Aluminum-site nickel (NiAl) in monoclinic Al7BN8 in #8 (alloy with ordered site occupancy, 4b crystallographic site with 4 adjacent nitrogen atoms, 1.90 Å away on average) was studied in DD-RSH-CAM, where its distance from the Ni atom to its nearest neighbour, N (charge +3) equals 1.81 Å, its displacement of the Ni atom from the lattice site (charge +3) equals 0.15 Å, its distance from the Ni atom to its nearest neighbour, N (charge +2) equals 1.92 Å, its displacement of the Ni atom from the lattice site (charge +2) equals 0.23 Å, its distance from the Ni atom to its nearest neighbour, N (charge 0) equals 1.88 Å and its displacement of the Ni atom from the lattice site (charge 0) equals 0.01 Å.